Relaxed structures from a DFT study of an ordered monolayer of the aminosilane C22H49NSi (O-H* + R-SiMe2(NMe2) → O-SiMe2R* + HNMe2, R = octadecyl) on hydroxylated α-Al2O3(1-102), with 4.1 terminal OH and 4.1 bridging OH per nm²

They can include metastable forms, forms that only their symmetry keeps from distorting, and reference structures, such as a clean host or a free molecule. Many lattices were held, and may come from another functional. Learned potentials proposed many of the starting structures, and made any amorphous part.

A slab (36 Al, 40 C, 96 H, 60 O and 2 Si atoms), relaxed in rev-vdW-DF2 with the first 39 atoms held:
234
Lattice="-5.94 9.0178 0 -6.6137 -2.2544 0 0 0 60" pbc="T T F"
H -1.489 0.597 1
H -5.673 2.852 1
H -9.858 5.106 1
O -1.614 0.006 1.743
O -5.799 2.261 1.743
O -9.983 4.515 1.743
H -4.598 1.31 2.362
H -8.782 3.564 2.362
H -6.353 8.073 2.362
O -4.208 0.655 3.026
O -8.393 2.909 3.026
O -5.964 7.418 3.026
O -2.246 2.509 3.115
O -6.431 4.764 3.115
O -10.615 7.018 3.115
Al -2.318 0.653 3.254
Al -6.503 2.907 3.254
Al -10.687 5.162 3.254
Al -5.601 -0.565 3.575
Al -3.171 3.943 3.575
Al -7.356 6.198 3.575
O -7.16 -1.358 4.113
O -6.412 1.123 4.067
O -4.731 3.15 4.113
O -8.915 5.405 4.113
O -3.983 5.632 4.067
O -8.167 7.887 4.067
Al -7.931 0.289 4.807
Al -5.502 4.797 4.807
Al -9.686 7.052 4.807
Al -4.603 1.466 4.877
Al -8.788 3.721 4.877
Al -6.359 8.23 4.877
O -4.794 -0.462 5.235
O -2.807 1.322 5.219
O -8.979 1.793 5.235
O -6.992 3.576 5.219
O -11.176 5.831 5.219
O -6.55 6.302 5.235
O -7.32 -0.105 6.556
O -5.306 1.715 6.577
O -9.491 3.969 6.577
O -4.891 4.403 6.557
O -9.076 6.658 6.556
O -7.062 8.48 6.576
Al -5.508 -0.197 6.946
Al -2.211 0.923 6.918
Al -6.396 3.176 6.917
Al -3.078 4.31 6.947
Al -10.58 5.432 6.918
Al -7.264 6.565 6.946
O -2.953 2.598 7.646
O -7.139 4.851 7.645
O -11.323 7.108 7.645
O -3.703 0.089 7.659
O -7.886 2.343 7.664
O -5.457 6.852 7.661
Al -7.761 0.631 8.366
Al -4.442 1.762 8.392
Al -8.628 4.018 8.392
Al -5.331 5.14 8.36
Al -9.519 7.397 8.364
Al -6.199 8.529 8.389
O -1.349 0.972 8.731
O -5.53 3.223 8.733
O -9.718 5.48 8.731
O -5.952 0.542 8.759
O -3.521 5.045 8.756
O -7.706 7.303 8.751
O -4.291 -1.358 10.077
O -8.473 0.894 10.083
O -3.85 1.356 10.08
O -8.032 3.612 10.086
O -6.042 5.4 10.068
O -5.607 8.126 10.083
Al -2.058 1.221 10.425
Al -6.23 3.469 10.426
Al -10.423 5.734 10.426
Al -5.333 0.154 10.508
Al -9.522 2.396 10.503
Al -7.094 6.908 10.494
O -1.925 -0.46 11.209
O -6.103 1.799 11.241
O -10.29 4.048 11.208
O -8.614 6.069 11.243
O -6.862 -0.69 11.258
O -4.425 3.812 11.273
Al -5.238 5.506 11.75
Al -7.673 0.994 11.776
Al -9.425 7.759 11.769
Al -8.527 4.3 12.078
Al -6.104 8.796 12.089
O -4.415 0.18 12.232
Al -4.359 2.036 12.162
O -8.601 2.44 12.231
O -6.171 6.936 12.214
O -2.459 2.043 12.349
O -6.637 4.289 12.3
O -10.823 6.543 12.317
H -6.256 3.603 12.949
H -2.04 1.345 12.983
H -10.394 5.88 12.989
O -0.936 0.355 13.596
O -9.218 4.999 13.585
O -5.114 2.623 13.678
H -9.345 4.449 14.375
H -2.95 4.414 14.836
H -4.393 5.468 14.85
H -7.083 4.586 15.109
H -11.423 5.306 15.14
H -7.935 7.099 15.103
Si -0.737 0.163 15.227
H -10.78 6.968 15.21
Si -5.059 3.13 15.254
C -3.904 4.611 15.352
H -1.856 2.365 15.475
H -7.527 2.933 15.631
C -11.567 6.3 15.595
H -6.711 0.247 15.656
C -6.768 3.728 15.728
H -4.648 0.802 15.803
H -2.979 -0.684 15.896
C -7.586 -0.366 15.928
C -7.902 7.902 15.869
C -4.54 1.726 16.405
H -3.699 4.916 16.392
H -3.464 1.797 16.632
H -8.677 5.497 16.744
H -11.408 6.183 16.678
H -6.764 4.059 16.779
H -7.703 -0.331 17.024
H -6.546 6.834 17.195
C -7.565 7.267 17.232
H -5.075 -0.569 17.516
H -6.4 1.631 17.558
C -8.552 6.163 17.617
C -5.311 1.546 17.728
H -9.545 6.609 17.795
H -8.808 3.439 17.999
H -7.537 8.041 18.027
C -5.007 0.173 18.334
H -5.049 2.353 18.44
H -3.951 0.144 18.67
H -7.079 5.058 18.769
C -8.156 5.318 18.829
H -11.678 6.664 18.844
C -8.976 4.029 18.921
H -10.055 4.28 18.931
H -6.978 -0.18 19.167
H -2.517 3.496 19.248
C -5.918 -0.302 19.467
C -5.646 -1.774 19.783
H -8.272 5.907 19.76
H -5.633 6.851 20.045
C -8.648 3.158 20.132
C -2.793 4.084 20.147
H -3.88 4.282 20.061
H -10.53 7.131 20.101
H -7.559 2.954 20.154
H -5.779 0.32 20.371
H -0.994 -0.073 20.516
H -2.947 1.313 20.545
C -5.874 8.849 20.828
C -5.529 7.371 21.018
H -8.875 3.718 21.061
H -4.348 2.087 21.3
H -6.084 4.664 21.253
H -11.073 5.031 21.295
C -3.261 1.913 21.423
C -2.529 3.254 21.403
H -8.054 0.821 21.501
H -6.459 -1.889 21.793
H -3.37 -0.834 21.821
H -7.443 6.718 21.788
C -6.372 6.649 22.063
C -5.984 5.181 22.227
H -2.823 3.843 22.295
H -6.513 2.446 22.515
H -4.912 5.118 22.499
H -4.798 -0.112 22.574
C -3.708 -0.254 22.704
C -3.016 1.108 22.7
H -1.927 0.964 22.837
H -7.884 4.496 23.001
H -6.272 7.166 23.038
H -9.723 6.009 23.063
C -6.813 4.449 23.279
C -6.406 2.99 23.474
H -3.358 1.696 23.575
H -5.33 2.944 23.733
H -6.872 0.274 23.821
H -11.162 6.713 23.812
C -10.072 6.576 23.95
C -3.452 -1.073 23.969
H -8.302 7.812 24.105
H -6.726 4.983 24.245
H -8.292 2.311 24.284
H -10.182 3.816 24.298
C -7.218 2.278 24.554
C -6.8 0.827 24.779
H -3.802 -0.502 24.852
H -5.003 6.804 25.025
H -0.707 0.371 25.065
H -5.732 0.795 25.071
C -10.532 4.389 25.18
C -9.827 5.745 25.21
H -8.74 5.593 25.349
H -7.126 2.837 25.507
H -4.141 3.901 25.518
H -2.093 2.414 25.551
C -7.638 0.109 25.836
C -0.626 0.902 26.034
H -10.171 6.315 26.094
H -5.549 4.689 26.235
H -6.171 -1.403 26.32
H -7.131 7.211 26.25
C -10.327 3.55 26.441
C -4.476 4.48 26.4
H -9.248 3.352 26.586
H -2.535 0.238 26.809
H -7.553 0.649 26.8
C -1.463 0.167 27.08
C -7.015 7.713 27.229
H -10.651 4.131 27.326
H -5.94 7.648 27.479
H -4.862 2.684 27.587
C -4.31 3.635 27.662
H -3.251 3.393 27.843
H -1.361 0.675 28.058
H -8.909 7.018 28.058
H -7.55 5.907 28.344
C -7.831 6.971 28.286
H -4.686 4.172 28.549
H -7.682 7.415 29.284

A slab (36 Al, 40 C, 96 H, 60 O and 2 Si atoms), relaxed in rev-vdW-DF2 with the first 39 atoms held:
234
Lattice="12.5537 -6.7633 0 2.4292 4.5089 0 0 0 60" pbc="T T F"
H 13.494 -1.657 1
H 9.31 0.597 1
H 5.125 2.852 1
O 13.369 -2.248 1.743
O 9.184 0.006 1.743
O 5 2.261 1.743
H 10.385 -0.945 2.362
H 6.201 1.31 2.362
H 2.016 3.564 2.362
O 10.775 -1.6 3.026
O 6.59 0.655 3.026
O 2.405 2.909 3.026
O 10.308 -4.254 3.115
O 6.123 -1.999 3.115
O 1.938 0.255 3.115
Al 12.665 -1.601 3.254
Al 8.48 0.653 3.254
Al 4.296 2.907 3.254
Al 9.382 -2.82 3.575
Al 5.198 -0.565 3.575
Al 1.013 1.689 3.575
O 12.008 -5.867 4.113
O 7.823 -3.613 4.113
O 12.756 -3.385 4.067
O 3.639 -1.358 4.113
O 8.571 -1.131 4.067
O 4.387 1.123 4.067
Al 11.237 -4.22 4.807
Al 7.052 -1.966 4.807
Al 2.868 0.289 4.807
Al 10.38 -0.788 4.877
Al 6.195 1.466 4.877
Al 2.01 3.721 4.877
O 10.189 -2.716 5.235
O 12.176 -0.933 5.219
O 6.004 -0.462 5.235
O 7.991 1.322 5.219
O 1.819 1.793 5.235
O 3.807 3.576 5.219
O 11.847 -4.612 6.552
O 13.861 -2.792 6.573
O 7.658 -2.359 6.56
O 9.672 -0.536 6.579
O 3.483 -0.108 6.558
O 5.495 1.713 6.58
Al 9.468 -2.447 6.946
Al 12.767 -1.331 6.915
Al 5.297 -0.199 6.95
Al 8.586 0.929 6.922
Al 1.106 2.054 6.944
Al 4.407 3.174 6.917
O 9.595 -4.161 7.639
O 1.235 0.341 7.641
O 11.276 -2.159 7.661
O 5.417 -1.908 7.657
O 7.098 0.087 7.668
O 2.916 2.341 7.655
Al 11.402 -3.873 8.349
Al 7.214 -1.618 8.39
Al 10.535 -0.482 8.391
Al 3.046 0.631 8.358
Al 6.359 1.76 8.404
Al 2.17 4.02 8.376
O 11.202 -5.792 8.718
O 13.216 -3.972 8.739
O 7.02 -3.53 8.746
O 2.842 -1.285 8.736
O 9.026 -1.704 8.767
O 4.852 0.537 8.768
O 10.685 -3.608 10.051
O 6.514 -1.362 10.126
O 11.125 -0.875 10.085
O 2.338 0.894 10.065
O 6.954 1.355 10.089
O 2.763 3.613 10.066
Al 10.498 -5.54 10.408
Al 6.312 -3.28 10.446
Al 2.132 -1.031 10.421
Al 13.833 -4.368 10.475
Al 9.631 -2.1 10.507
Al 5.479 0.155 10.524
O 12.317 -5.207 11.221
O 13.059 -2.716 11.183
O 4.69 1.806 11.23
O 8.111 -2.941 11.283
O 3.946 -0.689 11.305
O 8.875 -0.442 11.267
Al 11.501 -3.519 11.724
Al 3.122 1.003 11.76
Al 7.32 -1.249 11.856
Al 14.812 -2.465 12.052
Al 10.677 -0.215 12.079
O 10.573 -2.085 12.191
O 6.368 0.208 12.249
Al 6.391 2.06 12.197
O 2.182 2.44 12.206
O 10.136 -4.743 12.278
O 1.707 -0.22 12.264
O 5.887 -2.452 12.408
H 2.064 -0.912 12.93
H 10.558 -5.402 12.963
H 6.275 -3.124 13.042
O 14.121 -1.796 13.584
H 8.473 -2.07 13.737
O 10.169 0.326 13.696
O 5.527 2.613 13.698
H 13.857 -2.4 14.298
H 7.584 -0.56 14.306
H 11.594 -2.335 14.442
H 2.663 1.257 14.525
C 8.261 -1.386 14.584
H 5.457 -0.086 14.584
Si 9.9 -0.61 15.026
H 1.229 0.319 14.972
H 5.633 -1.778 15.095
Si 3.291 -1.135 15.175
C 2.297 0.468 15.206
H 7.751 -1.991 15.339
C 5.117 -0.831 15.32
C 11.287 -1.845 15.381
H 12.154 -1.247 15.723
H 10.383 -3.725 15.937
H 2.352 0.878 16.23
H 12.96 -3.761 16.341
H 5.43 -0.521 16.323
C 10.958 -2.921 16.429
H 4.351 1.674 16.394
H 6.534 -3.365 16.601
C 9.764 0.391 16.609
H 6.81 0.992 16.613
C 5.152 2.374 16.684
H 8.287 -3.613 16.836
C 12.195 -3.519 17.108
H 11.634 -5.595 17.221
H 10.297 -2.518 17.224
H 9.552 -0.298 17.445
C 6.291 1.609 17.369
H 4.687 3.083 17.399
H 4.626 -2.19 17.737
H 12.647 -2.751 17.763
C 11.896 -4.779 17.92
H 7.153 -0.918 17.897
H 1.438 1.521 18.215
H 4.934 0.172 18.291
H 10.997 -4.612 18.548
C 5.882 0.695 18.532
H 2.57 3.922 18.62
C 13.057 -5.229 18.81
C 6.976 -0.333 18.823
H 7.707 -2.963 19.023
H 7.926 0.2 19.02
C 0.286 0.155 19.43
H 5.672 1.302 19.431
H 13.219 -4.48 19.609
H 2.379 -0.296 19.757
H 5.695 -1.746 19.863
C 7.747 -2.43 19.99
H 14.323 -2.097 20.009
H 8.762 -1.988 20.049
C 6.709 -1.307 19.968
H 10.767 -0.636 20.028
H 3.52 2.083 20.08
C 1.43 -0.306 20.333
H 6.713 -0.767 20.932
C 3.638 2.805 20.911
H 9.564 -4.279 20.963
C 10.944 -0.127 20.998
C 7.571 -3.44 21.12
H 11.509 -2.87 21.062
H 8.953 0.705 21.133
H 1.57 0.419 21.156
H 5.732 2.416 21.305
H 4.499 0.223 21.463
H 2.676 2.784 21.462
C 4.761 2.337 21.836
C 11.691 -2.356 22.027
H 12.751 -2.033 22.005
H 7.73 -2.942 22.097
C 10.784 -1.13 22.137
H 12.241 -5.112 22.207
H 9.728 -1.464 22.184
C 4.579 0.903 22.332
H 6.678 0.559 22.716
H 4.842 3.023 22.7
H 5.47 -1.675 22.805
H 3.611 0.816 22.866
H 10.979 -0.621 23.102
C 12.378 -4.564 23.161
H 13.44 -4.247 23.182
H 10.417 -3.657 23.187
C 11.476 -3.331 23.182
C 5.711 0.431 23.244
H 2.764 3.951 23.489
C 5.575 -1.023 23.694
H 7.69 -1.377 23.947
H 11.626 -2.793 24.139
H 8.889 0.903 24.113
H 5.772 1.089 24.132
H 11.039 -5.821 24.295
C 12.096 -5.494 24.339
H 4.635 -1.147 24.265
C 0.441 0.038 24.416
C 6.758 -1.503 24.534
H 1.502 0.357 24.454
H 3.381 1.822 24.855
C 6.643 -2.957 24.991
H 8.767 -3.345 25.072
H 12.194 -4.92 25.281
H 10.016 -1.05 25.344
H 6.873 -0.848 25.419
H 14.058 -3.427 25.577
H 5.752 -3.069 25.64
C 2.559 3.67 25.629
C 7.885 -3.451 25.734
C 3.472 2.452 25.761
H 4.527 2.788 25.792
C 10.217 -0.391 26.211
H 9.917 -5.249 26.261
H 4.039 -0.266 26.272
H 11.206 -3.001 26.523
H 2.636 4.283 26.548
H 8.081 -2.792 26.601
C 11.477 -0.874 26.93
H 9.343 -0.502 26.882
H 2.129 1.252 26.956
C 3.177 1.604 26.998
C 4.119 0.409 27.14
H 5.169 0.741 27.204
C 11.398 -2.332 27.379
H 9.239 -4.735 27.805
H 12.333 -2.663 27.859
H 3.248 2.243 27.897
H 3.897 -0.182 28.043
H 10.577 -2.483 28.099

A slab (36 Al, 12 H and 60 O atoms), relaxed in rev-vdW-DF2 with the first 39 atoms held:
108
Lattice="12.5537 -6.7633 0 2.4292 4.5089 0 0 0 60" pbc="T T F"
H 13.494 -1.657 1
H 9.31 0.597 1
H 5.125 2.852 1
O 13.369 -2.248 1.743
O 9.184 0.006 1.743
O 5 2.261 1.743
H 10.385 -0.945 2.362
H 6.201 1.31 2.362
H 2.016 3.564 2.362
O 10.775 -1.6 3.026
O 6.59 0.655 3.026
O 2.405 2.909 3.026
O 10.308 -4.254 3.115
O 6.123 -1.999 3.115
O 1.938 0.255 3.115
Al 12.665 -1.601 3.254
Al 8.48 0.653 3.254
Al 4.296 2.907 3.254
Al 9.382 -2.82 3.575
Al 5.198 -0.565 3.575
Al 1.013 1.689 3.575
O 12.008 -5.867 4.113
O 7.823 -3.613 4.113
O 12.756 -3.385 4.067
O 3.639 -1.358 4.113
O 8.571 -1.131 4.067
O 4.387 1.124 4.067
Al 11.237 -4.22 4.807
Al 7.052 -1.966 4.807
Al 2.868 0.289 4.807
Al 10.379 -0.788 4.877
Al 6.195 1.466 4.877
Al 2.01 3.721 4.877
O 10.189 -2.716 5.235
O 12.176 -0.933 5.219
O 6.004 -0.462 5.235
O 7.991 1.322 5.219
O 1.82 1.793 5.235
O 3.807 3.576 5.219
O 11.847 -4.613 6.556
O 13.862 -2.792 6.577
O 7.662 -2.359 6.556
O 9.677 -0.538 6.576
O 3.477 -0.105 6.557
O 5.492 1.716 6.577
Al 13.66 -4.706 6.947
Al 9.475 -2.451 6.947
Al 12.772 -1.331 6.918
Al 5.29 -0.197 6.946
Al 8.587 0.923 6.917
Al 4.402 3.177 6.918
O 9.6 -4.164 7.645
O 5.415 -1.911 7.645
O 1.23 0.344 7.645
O 11.281 -2.164 7.663
O 7.096 0.09 7.662
O 2.912 2.344 7.662
Al 11.405 -3.875 8.363
Al 7.221 -1.621 8.364
Al 10.54 -0.488 8.391
Al 3.036 0.633 8.364
Al 6.355 1.765 8.391
Al 2.171 4.021 8.391
O 11.206 -5.79 8.732
O 7.022 -3.536 8.733
O 2.836 -1.283 8.733
O 13.217 -3.968 8.754
O 9.032 -1.713 8.754
O 4.847 0.54 8.754
O 10.692 -3.612 10.075
O 6.508 -1.358 10.075
O 11.132 -0.889 10.085
O 2.323 0.896 10.075
O 6.949 1.364 10.086
O 2.764 3.619 10.086
Al 10.501 -5.542 10.428
Al 6.318 -3.289 10.429
Al 2.133 -1.034 10.428
Al 13.828 -4.359 10.501
Al 9.643 -2.104 10.501
Al 5.459 0.15 10.501
O 13.057 -2.715 11.211
O 8.873 -0.461 11.212
O 4.688 1.794 11.212
O 12.309 -5.203 11.257
O 8.125 -2.949 11.259
O 3.94 -0.695 11.258
Al 11.493 -3.51 11.762
Al 7.308 -1.255 11.763
Al 3.123 0.999 11.763
Al 14.828 -2.465 12.094
Al 10.644 -0.211 12.096
Al 6.459 2.043 12.096
O 10.566 -2.068 12.224
O 6.38 0.186 12.225
O 2.195 2.441 12.224
O 10.106 -4.727 12.319
O 5.921 -2.472 12.32
O 1.736 -0.217 12.32
H 10.513 -5.394 12.994
H 6.328 -3.14 12.995
H 2.142 -0.885 12.995
O 14.099 -1.805 13.61
O 9.913 0.448 13.612
O 5.729 2.701 13.612
H 13.957 -2.394 14.368
H 9.772 -0.142 14.37
H 5.588 2.112 14.37

A slab (36 Al, 40 C, 96 H, 60 O and 2 Si atoms), relaxed in rev-vdW-DF2 with the first 39 atoms held:
234
Lattice="-5.94 9.0178 0 -6.6137 -2.2544 0 0 0 60" pbc="T T F"
H -1.489 0.597 1
H -5.673 2.852 1
H -9.858 5.106 1
O -1.614 0.006 1.743
O -5.799 2.261 1.743
O -9.983 4.515 1.743
H -4.598 1.31 2.362
H -8.782 3.564 2.362
H -6.353 8.073 2.362
O -4.208 0.655 3.026
O -8.393 2.909 3.026
O -5.964 7.418 3.026
O -2.246 2.509 3.115
O -6.431 4.764 3.115
O -10.615 7.018 3.115
Al -2.318 0.653 3.254
Al -6.503 2.907 3.254
Al -10.687 5.162 3.254
Al -5.601 -0.565 3.575
Al -3.171 3.943 3.575
Al -7.356 6.198 3.575
O -7.16 -1.358 4.113
O -6.412 1.123 4.067
O -4.731 3.15 4.113
O -8.915 5.405 4.113
O -3.983 5.632 4.067
O -8.167 7.887 4.067
Al -7.931 0.289 4.807
Al -5.502 4.797 4.807
Al -9.686 7.052 4.807
Al -4.603 1.466 4.877
Al -8.788 3.721 4.877
Al -6.359 8.23 4.877
O -4.794 -0.462 5.235
O -2.807 1.322 5.219
O -8.979 1.793 5.235
O -6.992 3.576 5.219
O -11.176 5.831 5.219
O -6.55 6.302 5.235
O -7.32 -0.104 6.557
O -5.307 1.715 6.577
O -9.491 3.968 6.578
O -4.891 4.402 6.558
O -9.076 6.658 6.555
O -7.061 8.481 6.576
Al -5.508 -0.196 6.946
Al -2.211 0.925 6.917
Al -6.397 3.175 6.918
Al -3.077 4.309 6.947
Al -10.579 5.431 6.918
Al -7.264 6.564 6.947
O -2.952 2.599 7.647
O -7.138 4.85 7.646
O -11.324 7.109 7.644
O -3.703 0.09 7.656
O -7.886 2.343 7.665
O -5.457 6.852 7.66
Al -7.761 0.632 8.369
Al -4.441 1.76 8.392
Al -8.629 4.018 8.394
Al -5.331 5.139 8.36
Al -9.519 7.399 8.363
Al -6.2 8.531 8.385
O -1.349 0.975 8.731
O -5.529 3.221 8.736
O -9.719 5.481 8.729
O -7.706 7.302 8.746
O -5.953 0.547 8.764
O -3.52 5.043 8.758
O -4.29 -1.349 10.071
O -8.472 0.897 10.089
O -3.85 1.356 10.077
O -8.03 3.609 10.09
O -6.038 5.392 10.069
O -5.609 8.127 10.077
Al -2.061 1.223 10.425
Al -6.225 3.464 10.428
Al -10.425 5.741 10.423
Al -5.328 0.163 10.514
Al -9.524 2.392 10.505
Al -7.094 6.902 10.487
O -1.924 -0.46 11.201
O -10.291 4.048 11.2
O -8.615 6.069 11.225
O -6.859 -0.684 11.26
O -6.098 1.806 11.273
O -4.426 3.809 11.292
Al -7.674 0.994 11.786
Al -5.233 5.504 11.754
Al -9.423 7.76 11.764
Al -8.537 4.308 12.061
Al -6.099 8.782 12.069
O -4.41 0.184 12.242
Al -4.355 2.043 12.209
O -8.606 2.444 12.241
O -6.176 6.927 12.197
O -6.648 4.292 12.3
O -10.824 6.543 12.291
O -2.454 2.034 12.35
H -6.301 3.605 12.945
H -2.044 1.32 12.966
H -10.366 5.874 12.966
O -9.238 5.057 13.546
O -0.935 0.287 13.589
O -5.028 2.615 13.764
H -4.956 5.674 14.35
H -6.104 0.498 14.411
H -9.412 4.544 14.351
H -3.371 4.91 14.74
H -7.85 0.737 14.751
H -7.688 3.002 14.819
H -10.613 7.027 14.926
C -6.923 0.259 15.116
Si -0.484 0.648 15.135
C -4.413 5.039 15.078
Si -5.238 3.354 15.23
H -7.349 4.688 15.282
H -11.48 5.542 15.328
C -7.088 3.637 15.49
C -11.399 6.615 15.586
H -2.806 0.324 16.025
H -4.414 5.595 16.031
H -6.673 0.732 16.077
H -7.756 7.866 16.08
C -1.801 -0.062 16.256
H -8.966 6.145 16.402
H -2.433 2.889 16.529
H -7.395 3.407 16.523
H -4.472 1.404 16.621
C -4.546 2.495 16.781
C -10.924 6.755 17.041
H -4.812 -1.193 17.27
H -1.598 0.105 17.325
C -3.206 3.04 17.3
H -9.829 4.894 17.292
C -9.621 5.982 17.278
H -3.272 4.136 17.441
H -5.32 2.622 17.565
H -6.932 6.02 17.618
H -11.703 6.412 17.752
H -7.263 0.294 18.004
C -8.852 6.379 18.536
H -2.805 1.318 18.563
C -2.711 2.418 18.613
H -7.508 4.675 18.608
C -7.445 5.781 18.571
H -8.771 7.483 18.568
H -4.673 5.975 18.778
C -7.868 0.542 18.897
H -7.788 1.641 19.017
H -5.213 -0.045 19.315
H -3.364 2.736 19.449
H -9.413 6.088 19.445
H -5.229 4.595 19.735
C -5.177 5.703 19.727
C -6.59 6.281 19.731
H -6.531 7.387 19.688
H -0.712 1.007 19.988
H -9.03 3.609 19.952
C -7.225 -0.148 20.1
C -5.744 0.211 20.252
H -5.644 1.309 20.364
H -3.037 -0.42 20.643
H -7.086 6.041 20.692
C -9.529 3.353 20.907
H -2.967 4.501 20.933
H -10.893 5.032 20.894
C -4.33 6.18 20.905
H -7.773 0.109 21.027
H -6.767 3.496 21.11
H -5.158 -1.58 21.318
C -5.054 -0.481 21.427
C -3.573 -0.124 21.565
H -3.465 0.976 21.637
H -4.836 5.91 21.853
H -8.613 4.948 22.047
H -6.822 8.211 21.998
H -7.332 2.148 22.104
C -7.264 3.253 22.07
C -8.673 3.842 22.073
H -4.508 3.319 22.252
H -5.583 -0.225 22.366
H -8.979 7.141 22.72
C -2.903 -0.778 22.774
C -1.413 -0.458 22.904
H -1.272 0.639 22.932
H -9.173 3.589 23.028
C -4.999 3.111 23.223
C -6.392 3.735 23.227
H -6.306 4.839 23.189
H -5.097 2.009 23.282
H -2.242 3.064 23.386
H -11.3 5.56 23.376
H -3.428 -0.462 23.697
H -6.877 6.84 24.132
C -6.708 7.935 24.141
H -6.895 3.505 24.187
H -11.648 7.053 24.249
H -3.964 4.691 24.281
C -11.823 5.96 24.265
H -6.596 0.598 24.447
C -2.736 2.906 24.366
C -4.099 3.595 24.358
H -2.887 1.812 24.455
H -9.179 5.315 24.762
H -7.226 8.305 25.049
H -4.603 3.42 25.328
C -7.055 0.426 25.44
H -8.275 2.217 25.406
H -7.207 -0.666 25.519
C -8.416 1.121 25.481
C -11.203 5.365 25.529
H -4.754 6.524 25.535
C -9.708 5.654 25.674
H -9.549 6.749 25.723
H -7.06 4.949 26.111
H -11.739 5.752 26.418
H -5.117 0.388 26.455
C -6.096 0.889 26.535
H -5.921 1.976 26.477
H -2.28 3.196 26.464
H -9.245 3.896 26.843
C -9.077 4.989 26.897
C -7.58 5.263 27.038
H -7.41 6.354 27.121
H -6.502 0.672 27.537
H -4.903 4.49 27.459
H -9.6 5.329 27.812
H -7.121 3.469 28.151
C -6.943 4.557 28.236
C -5.443 4.825 28.36
H -5.24 5.902 28.479
H -5.005 4.303 29.226
H -7.456 4.878 29.161

A slab (36 Al, 12 H and 60 O atoms), relaxed in rev-vdW-DF2 with the first 39 atoms held:
108
Lattice="-5.94 9.0178 0 -6.6137 -2.2544 0 0 0 60" pbc="T T F"
H -1.489 0.597 1
H -5.673 2.852 1
H -9.858 5.106 1
O -1.614 0.006 1.743
O -5.799 2.261 1.743
O -9.983 4.515 1.743
H -4.598 1.31 2.362
H -8.782 3.564 2.362
H -6.353 8.073 2.362
O -4.208 0.655 3.026
O -8.393 2.909 3.026
O -5.964 7.418 3.026
O -2.246 2.509 3.115
O -6.431 4.764 3.115
O -10.615 7.018 3.115
Al -2.318 0.653 3.254
Al -6.503 2.907 3.254
Al -10.687 5.162 3.254
Al -5.601 -0.565 3.575
Al -3.171 3.943 3.575
Al -7.356 6.198 3.575
O -7.16 -1.358 4.113
O -6.412 1.123 4.067
O -4.731 3.15 4.113
O -8.915 5.405 4.113
O -3.983 5.632 4.067
O -8.167 7.887 4.067
Al -7.931 0.289 4.807
Al -5.502 4.797 4.807
Al -9.686 7.052 4.807
Al -4.603 1.466 4.877
Al -8.788 3.721 4.877
Al -6.359 8.23 4.877
O -4.794 -0.462 5.235
O -2.807 1.322 5.219
O -8.979 1.793 5.235
O -6.992 3.576 5.219
O -11.176 5.831 5.219
O -6.55 6.302 5.235
O -7.321 -0.105 6.557
O -5.306 1.716 6.578
O -9.491 3.97 6.578
O -4.891 4.404 6.556
O -9.076 6.658 6.556
O -7.061 8.479 6.578
Al -5.509 -0.198 6.946
Al -2.212 0.923 6.918
Al -6.397 3.177 6.918
Al -3.079 4.311 6.947
Al -10.58 5.432 6.917
Al -7.262 6.566 6.947
O -2.954 2.599 7.645
O -7.138 4.853 7.645
O -11.322 7.108 7.646
O -3.701 0.09 7.662
O -7.886 2.344 7.663
O -5.458 6.852 7.662
Al -7.762 0.632 8.364
Al -4.443 1.766 8.389
Al -8.628 4.021 8.393
Al -5.334 5.141 8.364
Al -9.518 7.397 8.364
Al -6.199 8.527 8.391
O -1.349 0.971 8.733
O -5.533 3.226 8.732
O -9.717 5.481 8.734
O -5.952 0.538 8.753
O -3.522 5.048 8.756
O -7.706 7.303 8.754
O -4.291 -1.358 10.075
O -8.475 0.895 10.076
O -3.851 1.361 10.083
O -8.035 3.619 10.087
O -6.047 5.403 10.075
O -5.605 8.126 10.084
Al -2.054 1.218 10.427
Al -6.235 3.473 10.428
Al -10.421 5.729 10.429
Al -5.337 0.149 10.5
Al -9.524 2.402 10.501
Al -7.094 6.911 10.5
O -1.926 -0.461 11.212
O -6.111 1.793 11.212
O -10.295 4.047 11.212
O -6.858 -0.695 11.259
O -4.431 3.814 11.261
O -8.615 6.069 11.258
Al -7.674 0.996 11.763
Al -5.245 5.507 11.763
Al -9.43 7.762 11.763
Al -4.341 2.042 12.102
Al -8.525 4.296 12.096
Al -6.096 8.806 12.098
O -4.417 0.185 12.224
O -8.602 2.438 12.225
O -6.174 6.947 12.223
O -2.45 2.035 12.319
O -6.635 4.291 12.322
O -10.819 6.545 12.318
H -2.045 1.368 12.995
H -6.233 3.622 12.996
H -10.41 5.876 12.993
O -0.89 0.441 13.612
O -5.07 2.694 13.619
O -9.256 4.961 13.61
H -1.015 -0.139 14.379
H -5.205 2.104 14.377
H -9.407 4.377 14.37
